{"formula": "BiCdHSr", "sg": "P4/nmm", "xc": "DFT-r2SCAN", "strong optical absorption onset E_onset at 10 μm⁻¹ [eV]": 1.805, "R at 589 nm [%]": 44.62, "optical constant k at λ = 589 nm": 1.267, "refractive index at 193 nm": 0.811, "optical constant k at λ = 193 nm": 1.799}
{"formula": "KO2Sc", "sg": "P63/mmc", "xc": "DD-RSH-CAM", "strong optical absorption onset E_onset at 10 μm⁻¹ [eV]": 7.843, "R at 589 nm [%]": 7.701, "refractive index at 589 nm": 1.768, "optical constant k at λ = 589 nm": 0.000, "refractive index at 193 nm": 2.011, "optical constant k at λ = 193 nm": 0.000}
{"formula": "GaLaSeTe", "sg": "Pm", "case": "4 + 4 superlattice", "xc": "DFT-r2SCAN", "strong optical absorption onset E_onset at 10 μm⁻¹ [eV]": 1.900, "R at 589 nm [%]": 42.57, "refractive index at 589 nm": 4.538, "optical constant k at λ = 589 nm": 0.968, "refractive index at 193 nm": 1.234, "optical constant k at λ = 193 nm": 2.296}
{"formula": "GaO4P", "sg": "I-4", "expt.": "GaO4P (quartz type, P3121): refractive index 1.603 (at 589 nm)", "xc": "DFT-HSE06", "strong optical absorption onset E_onset at 10 μm⁻¹ [eV]": 8.250, "R at 589 nm [%]": 3.659, "refractive index at 589 nm": 1.473, "optical constant k at λ = 589 nm": 0.000, "refractive index at 193 nm": 1.590, "optical constant k at λ = 193 nm": 0.000}
{"formula": "tetragonal O3PbTi", "sg": "P4mm", "expt.": "refractive index 2.75 (tetragonal, at 589 nm)", "xc": "mBEEF", "strong optical absorption onset E_onset at 10 μm⁻¹ [eV]": 3.715, "R at 589 nm [%]": 18.23, "refractive index at 589 nm": 2.490, "optical constant k at λ = 589 nm": 0.000, "refractive index at 193 nm": 2.660, "optical constant k at λ = 193 nm": 1.624}
{"formula": "FPSrZn", "sg": "P4/nmm", "xc": "DFT-HSE06", "strong optical absorption onset E_onset at 10 μm⁻¹ [eV]": 3.574, "R at 589 nm [%]": 20.59, "refractive index at 589 nm": 2.661, "optical constant k at λ = 589 nm": 0.001, "refractive index at 193 nm": 1.329, "optical constant k at λ = 193 nm": 2.693}
{"formula": "SnGeSe4", "sg": "I-4", "case": "3 + 3 superlattice", "xc": "MVS", "strong optical absorption onset E_onset at 10 μm⁻¹ [eV]": 2.919, "R at 589 nm [%]": 20.84, "refractive index at 589 nm": 2.680, "optical constant k at λ = 589 nm": 0.000, "refractive index at 193 nm": 1.928, "optical constant k at λ = 193 nm": 1.592}
{"formula": "F2MgP2Sr2Zn", "sg": "P-4m2", "case": "1 + 1 superlattice", "xc": "WC", "strong optical absorption onset E_onset at 10 μm⁻¹ [eV]": 2.855, "R at 589 nm [%]": 26.13, "refractive index at 589 nm": 3.087, "optical constant k at λ = 589 nm": 0.117, "refractive index at 193 nm": 0.867, "optical constant k at λ = 193 nm": 1.982}
{"formula": "AsBiRb2Sn2", "sg": "P3m1", "xc": "AM05", "strong optical absorption onset E_onset at 10 μm⁻¹ [eV]": 1.213, "R at 589 nm [%]": 40.51, "refractive index at 589 nm": 3.675, "optical constant k at λ = 589 nm": 1.689, "refractive index at 193 nm": 0.765, "optical constant k at λ = 193 nm": 1.656}
{"formula": "BCuHg2S4", "sg": "I-4", "xc": "DFT-PBEsol", "strong optical absorption onset E_onset at 10 μm⁻¹ [eV]": 1.661, "R at 589 nm [%]": 37.61, "refractive index at 589 nm": 3.679, "optical constant k at λ = 589 nm": 1.302, "refractive index at 193 nm": 1.929, "optical constant k at λ = 193 nm": 1.787}
{"formula": "CaPZn", "sg": "C2/m", "xc": "DFT-HSE06", "strong optical absorption onset E_onset at 10 μm⁻¹ [eV]": 2.424, "R at 589 nm [%]": 33.02, "refractive index at 589 nm": 3.696, "optical constant k at λ = 589 nm": 0.137, "refractive index at 193 nm": 1.231, "optical constant k at λ = 193 nm": 2.104}
{"formula": "Cd3Hg3S4Se2", "sg": "P1", "case": "2 + 2 superlattice", "xc": "DFT-HSE06", "strong optical absorption onset E_onset at 10 μm⁻¹ [eV]": 2.462, "R at 589 nm [%]": 21.14, "refractive index at 589 nm": 2.638, "optical constant k at λ = 589 nm": 0.381, "refractive index at 193 nm": 2.573, "optical constant k at λ = 193 nm": 1.537}